DFT results

According to rev-vdW-DF2, the surface reaction IrH(CO)4_ads → IrH(CO)3_ads + CO_ads over Ir(111) (remark: this method missed its lab check; it probably has a faster way to split; no saddle, as the path falls straight to the products; a reactant or product has no intact minimum) has an energy of the proposed path's top relative to the gas-phase reactant of -3.24 eV.
According to r2SCAN+rVV10, interstitial Fe in alpha-SnO in P4/nmm has a Bader charge of the Fe atom (defect charge +1) of 0.32 e.
At the rev-vdW-DF2 + harmonic transition-state theory level, penetration of atomic fluorine into the silicon-terminated (111) surface of NiSi2 (2.0 F atoms per nm², from the lowest-energy adsorption site to the lowest-energy subsurface site at depth ≤ 2.58 Å) (remark: not checked against measurements; a whole plane shifted sideways, so it may depend on the slab's size; a lower route may have been missed) shows a log10 of the rate constant in s⁻¹ (200 °C) of -32.9, a log10 of the rate constant in s⁻¹ (300 °C) of -25.1 and a log10 of the rate constant in s⁻¹ (400 °C) of -19.5.
According to LAK on r2SCAN geometries, an O atom (bonded to 1 In, 1 Ga and 1 Zn at 1.83 to 2.06 Å) in InGaZnO4 with an amorphous structure (quenched, defect-free, sample ID 6) (remark: such values missed their lab check; a learned potential made the glass; the sign means little, as η is near 1) has a quadrupole coupling C_Q of ¹⁷O of 5.13 MHz.